Computed values

HISS predicts that the (0001) surface of PtPd3Bi8 (space group R-3) (7.8 Å film) (remark: doubtful: it includes the strain energy of another functional's geometry) has a surface energy of 0.7 J/m2. HSE03 gives the (100) surface plane of tetragonal BaMgPtGe<sub>2</sub> (space group I-4m2, tetragonal) (4.4 Å thick) (remark: doubtful: it includes the strain energy of another functional's geometry) a surface energy of 0.7 J/m2. MS0 predicts that the (100) surface plane of monoclinic MgCu<sub>5</sub> (space group C2/m, monoclinic) (11.6 Å thick) (remark: doubtful: it includes the strain energy of another functional's geometry) has a surface energy of 1.7 J/m2. HISS gives the (11-20) surface of PtNi2Cu3 (space group P3m1) (7.8 Å film) (remark: doubtful: it includes the strain energy of another functional's geometry) a surface energy of 1.5 J/m2. GGA-PBEsol predicts that the (10-10) surface plane of hexagonal BaTiBi<sub>3</sub> (space group P6<sub>3</sub>/mmc, hexagonal) (19.5 Å thick) has a surface energy of 0.3 J/m2. WC predicts that the (100) surface plane of tetragonal LuAgTe<sub>2</sub> (space group P-42<sub>1</sub>m, tetragonal) (3.4 Å thick) (remark: doubtful: it includes the strain energy of another functional's geometry) has a surface energy of 0.7 J/m2. SevenNet-0 (machine-learned potential) gives the (11-20) surface plane of hexagonal In<sub>3</sub>AlO<sub>6</sub> (space group P-6m2, hexagonal) (5.1 Å thick) a surface energy of 1.0 J/m2. HISS gives the (010) surface plane of monoclinic Pt<sub>3</sub>Pd<sub>2</sub>Ga (space group C2/m, monoclinic) (8.4 Å thick) (remark: doubtful: it includes the strain energy of another functional's geometry) a surface energy of 1.8 J/m2.